Computed values

- bixbyite In2O3 (Ia-3), Mg on In's site next to W on In's site: HSE (remark: the host may rearrange around Mg_In(+1)) E_bind (Fermi level at the host's own trapped hole's level, energy released on pairing) 0.38 eV
- tetragonal LaYZn2As2O2 (P4mm), As-site C (C_{As}), 1b site (0.5, 0.5, 0.8): r²SCAN with HSE06 band edges acceptor level (0/-1) above Ev 0.01 eV, acceptor level (0/-1) below Ec 1.56 eV